Computed values

Within r2SCAN+rVV10 with HSE06 band edges, V(Te) in Mg₂Cd₂Te₃Se in No. 5 (2a (0, 0.26, 0), allowed μ_i giving the lowest defect ΔH_f) (remark: further charges may be stable) is found to have a formation energy in the +2 charge state with the Fermi level at the valence band maximum of -0.25 eV and a formation energy in the 0 charge state with the Fermi level at the valence band maximum of 1.96 eV. Within r2SCAN with HSE06 band edges, S vacancy in NaLaGa4S8 in Fddd (site 32h at 0.0 0.0 0.58, in the growth that favours it most) (remark: further charges may be stable) is found to have a formation energy in the +2 charge state with the Fermi level at the valence band maximum of -1.61 eV, a formation energy in the +1 charge state with the Fermi level at the valence band maximum of 0.47 eV, a formation energy in the 0 charge state with the Fermi level at the valence band maximum of 1.79 eV, a formation energy in the -1 charge state with the Fermi level at the valence band maximum of 4.69 eV and a formation energy in the -2 charge state with the Fermi level at the valence band maximum of 7.68 eV.